Computed values

compound  system  method  remark  reaction energy per molecule for raising the grafting density from 2.5 to 3.3 nm⁻² [eV]  reaction energy per molecule for raising the grafting density from 3.3 to 4.2 nm⁻² [eV]
a-HfO2 with an OH site density of 6.7 sites/nm²  inhibitor layer of 1,2-ethanedithiol (bound by ethanedithiol + OH* → C2H5S2* + H2O), 1.19 nm² cell  ωB97M-V//r2SCAN+rVV10  r2SCAN+rVV10 missed its lab check on layers' densities and losses; one patch of a glass that a learned potential made; the full layer is unfavourable at 200 °C and 100 Pa  0.21  0.79